* IrCoHfSi2 (110) (No. 67), film thickness 9.5 Å: GGA-PBEsol density of states within about 0.2 eV of the Fermi energy 0.602 states/eV per atom, spin polarisation of the electronic states near the Fermi level 0.46 %, maximum local spin moment 0.205 Bohr magnetons
* PtCoSi2, (010) film, approximately 12 Å thick, indexed in the ordered unit cell, with Pd on the outermost Pt sites: GGA-PBEsol density of states within about 0.2 eV of the Fermi energy 0.294 states/eV per atom
* Nb2C (Pnma), (100) surface, 16.3 Å film: GGA-PBEsol density of states within about 0.2 eV of the Fermi energy 0.549 states/eV per atom
* HfTiRuCu (P4mm): GGA-PBE density of states within about 0.2 eV of the Fermi energy 0.839 states/eV per atom, Fermi velocity averaged over the Fermi surface 2.967 10⁵ m/s
* Au, (001) film, about 10 Å thick, with Cu for the outermost Au: GGA-PBE density of states within about 0.2 eV of the Fermi energy 0.313 states/eV per atom
* Al3CuPt (No. 156): RPBE density of states within about 0.2 eV of the Fermi energy 0.204 states/eV per atom
* TiSi, (100) film, thickness ≈ 7 Å, Hf substituted for the outermost Ti: WC density of states within about 0.2 eV of the Fermi energy 0.513 states/eV per atom
* AlLiSi (001) (No. 129), film thickness 19.9 Å: GGA-PBE density of states within about 0.2 eV of the Fermi energy 0.162 states/eV per atom
* CoIr, (001) film, parent-cubic {311} orientation, thickness of about 9 Å, with replacement of the outermost iridium by ruthenium: GGA-PBEsol (remark: doubtful) density of states within about 0.2 eV of the Fermi energy 1.536 states/eV per atom
* Ti2SiGe (C2/m), (100) surface, 4.4 Å film: r²SCAN density of states within about 0.2 eV of the Fermi energy 0.393 states/eV per atom
* cubic NbC (001), film thickness 13.5 Å: GGA-PBE density of states within about 0.2 eV of the Fermi energy 0.344 states/eV per atom
* LaNiZn (P-62m): GGA-PBE density of states within about 0.2 eV of the Fermi energy 0.724 states/eV per atom
* WGeSi (No. 8): GGA-PBEsol density of states within about 0.2 eV of the Fermi energy 0.158 states/eV per atom
* ordered PtGe0.5Si0.5, (010) film, with a thickness of about 12 Å, orientation given in the ordered crystal's own axes: GGA-PBE density of states within about 0.2 eV of the Fermi energy 0.453 states/eV per atom
* CaF2-type NiSi2 (111), film thickness 6.3 Å: GGA-PBEsol density of states within about 0.2 eV of the Fermi energy 0.443 states/eV per atom
* Ru2LaP2 (101) (No. 139), film thickness 11.3 Å: LDA density of states within about 0.2 eV of the Fermi energy 0.715 states/eV per atom